tantalum diselenide, Y-on-Ta substitution in a sheet, 25% Y doping; DFT-PBE; work function 5.55 eV
SnTiS2Se2 (Pm, monoclinic), 2D sheet, 3-layer stack; DFT (LDA) (remark: doubtful); work function 6.19 eV
AuHf2(001) (I4/mmm, tetragonal), d_slab = 17.3 Å; DFT-PBEsol; work function 4.12 eV
γ-Ni3Mo(100), d_slab = 6.3 Å; DFT-r2SCAN; work function 5.02 eV
Ni3Pd2(001) (Immm, orthorhombic), d_slab = 13.5 Å; DFT-PBEsol; work function 4.59 eV
Hf2Te3S3, 2D sheet; DFT-PBE (remark: doubtful); work function 4.66 eV
Cu3Fe(110) (P4/mmm, tetragonal), d_slab = 3.6 Å; DFT-PBE; work function 4.49 eV
alpha-Sn (Fd-3m), (001) surface, 16.3 Å film, hydrogen-capped; DFT-PBE (remark: doubtful); work function 4.51 eV
HfSiC2(10-10) (P63mc, hexagonal), d_slab = 11.7 Å; DFT-PBE; work function 3.85 eV
Hf2CrCN2(11-20) (P3m1, trigonal), d_slab = 7.9 Å; DFT-PBEsol; work function 3.51 eV
InAuMnZr(110) (P4mm, tetragonal), d_slab = 4.9 Å; DFT-PBE; work function 4.17 eV
palladium diphosphide(001) (C2/c, monoclinic), d_slab = 5.0 Å; DFT-PBEsol; work function 5.08 eV
NiPtGeSi(010) (Pmc21, orthorhombic), d_slab = 5.9 Å; DFT-PBE; work function 4.68 eV
NiCo(10-10) (R-3m, rhombohedral), d_slab = 5.6 Å; AM05; work function 4.32 eV
delafossite copper indium oxide(10-10), d_slab = 3.8 Å; DFT-PBEsol; work function 5.44 eV
ZnNiNb3(110) (I4mm, tetragonal), d_slab = 4.7 Å; DFT-PBE; work function 4.44 eV
BiGaRu2(001) (P21, monoclinic), d_slab = 5.1 Å; DFT-PBEsol; work function 4.08 eV
Ni2Fe(001) (P2/m, monoclinic), d_slab = 6.0 Å; DFT-PBEsol; work function 5.11 eV
breithauptite (nickel antimonide) (P63/mmc, hexagonal), (10-10) facet, d_slab = 13.7 Å; DFT-PBE; work function 4.52 eV
TiZrN2(11-20) (P-6m2, hexagonal), d_slab = 9.1 Å; DFT-r2SCAN; work function 3.64 eV
NaCl-type gallium(III) nitride(001), d_slab = 6.4 Å; r²SCAN+D3(BJ); work function 4.89 eV [measured: GaN (P63mc): work function 4.1 eV]
PtSeTe (P3m1), sheet, 2 layers; DFT (LDA) (remark: doubtful); work function 4.23 eV
MnP-type NiSi (Pnma), (100) surface, 10.1 Å film; DFT (LDA); work function 5.02 eV [measured: NiSi (Pnma): work function 4.84 eV (approximate value)]
ScGe2SbSe5 (P3m1, trigonal), 2D sheet, 2-layer stack; DFT-HSE06 (remark: doubtful: the step to a band edge, which was taken from another method's bands, may not hold here); work function 4.03 eV